DFT results

According to DFT-PBE, a (0001)-oriented surface of rhombohedral WMo3 (space group R-3m, no. 166) (4.6 Å film) has a specific surface energy of 3.1 J m⁻².

According to PET-OMAD-S+D3(BJ) (machine-learned potential), a (11-20)-oriented surface of 15R-zinc sulfide (7.7 Å film) has a specific surface energy of 0.8 J m⁻².

According to PET-OMAD-S (machine-learned potential), a (10-10)-oriented surface of rhombohedral HfNbC2 (space group R-3m, no. 166) (3.7 Å film) has a specific surface energy of 3.0 J m⁻².

According to PET-MAD-S 1.6 (machine-learned potential), a (100)-oriented surface of low cristobalite (silica) (5.1 Å film) has a specific surface energy of 0.8 J m⁻². Experimentally, SiO2 (amorphous) has a mean surface energy of 0.259 J/m² (296 K, surface in air, HF solution calorimetry).

According to DFT (LDA), a (11-20)-oriented surface of rhombohedral CdZnSe2 (space group R3m, no. 160) (6.1 Å film) has a specific surface energy of 0.5 J m⁻².

According to r2SCAN+D3(BJ), a (110)-oriented surface of anatase-type iridium oxide (6.8 Å film) has a specific surface energy of 2.0 J m⁻².

According to DFT-PBE, a (110)-oriented surface of orthorhombic PtCuAl4 (space group Cmme, no. 67) (8.9 Å film) (remark: doubtful: it includes the strain energy of another functional's geometry) has a specific surface energy of 1.2 J m⁻².

According to DFT-PBEsol, a (100)-oriented surface of orthorhombic platinum silicide (5.6 Å film) has a specific surface energy of 1.7 J m⁻².

According to MACE-MPA-0 (machine-learned potential), the (11-20) surface of Nb2MoCN2 (space group P-6m2) (8.9 Å film) has a specific surface energy of 2.2 J m⁻².

According to DFT-PBEsol, a (010)-oriented surface of monoclinic aluminum selenide (space group Cc, no. 9) (13.4 Å film) has a specific surface energy of 0.4 J m⁻².

At the DFT-PBE level, a (010)-oriented surface of monoclinic TaNbP2 (space group Cm, no. 8) (8.4 Å film) shows a specific surface energy of 2.7 J m⁻².

According to PBE+D3(BJ), a (11-20)-oriented surface of rhombohedral CsCd4P3 (space group R-3m, no. 166) (6.5 Å film) (remark: doubtful: it includes the strain energy of another functional's geometry) has a specific surface energy of 0.7 J m⁻².

According to DFT-PBEsol, a (11-20)-oriented surface of rhombohedral InGaN2 (space group R-3m, no. 166) (9.4 Å film) has a specific surface energy of 1.5 J m⁻².

According to DFT-PBE, a (010)-oriented surface of monoclinic Sc3InN4 (space group C2/m, no. 12) (6.5 Å film) has a specific surface energy of 2.1 J m⁻².

At the DFT (LDA) level, the (110) surface of cubic K3Sb (space group Fm-3m) (11.6 Å film) shows a specific surface energy of 0.3 J m⁻².

At the revTPSS level, a (100)-oriented surface of t-zirconia (7.2 Å film) (remark: doubtful: it includes the strain energy of another functional's geometry) shows a specific surface energy of 1.1 J m⁻². Experiment gives ZrO2 (tetragonal, P42/nmc) a mean surface energy of 0.9 J/m² (powder, nanostructure, surface enthalpy, nanocrystalline, area from XRD crystallite size, oxide melt solution calorimetry).

At the DFT-r2SCAN level, a (110)-oriented surface of zinc-blende indium bismuthide (19.4 Å film) (remark: doubtful: it includes the strain energy of another functional's geometry) shows a specific surface energy of 0.3 J m⁻².

According to DFT-PBEsol, a (11-20)-oriented surface of trigonal Ga3AlAs4 (space group P3m1, no. 156) (6.1 Å film) (remark: doubtful: it includes the strain energy of another functional's geometry) has a specific surface energy of 0.7 J m⁻².

At the WC level, a (110)-oriented surface of tetragonal Fe2PtNi3 (space group P4/mmm, no. 123) (5.4 Å film) (remark: doubtful: it includes the strain energy of another functional's geometry) shows a specific surface energy of 2.8 J m⁻².

At the DFT-r2SCAN level, a (010)-oriented surface of monoclinic CuAl3 (space group C2/m, no. 12) (7.0 Å film) shows a specific surface energy of 1.1 J m⁻².

According to PET-MAD-S 1.6 (machine-learned potential), a (100)-oriented surface of orthorhombic potassium trisulfide (space group Cmc2_1, no. 36) (14.7 Å film) has a specific surface energy of 0.3 J m⁻².

According to SevenNet-l3i5 (machine-learned potential), the (010) surface of brookite TiO2 (space group Pbca) (4.6 Å film) has a specific surface energy of 0.6 J m⁻². In the lab, TiO2 (brookite, Pbca) shows a mean surface energy of 1 J/m² (calorimetry).

At the DFT-PBEsol level, the (110) surface of MnNi4 (space group I4/mmm) (5.1 Å film) (remark: doubtful) shows a specific surface energy of 2.9 J m⁻².

According to DFT-r2SCAN, a (110)-oriented surface of orthorhombic Fe3CoB2 (space group Fmm2, no. 42) (7.2 Å film) (remark: doubtful: it includes the strain energy of another functional's geometry) has a specific surface energy of 2.6 J m⁻².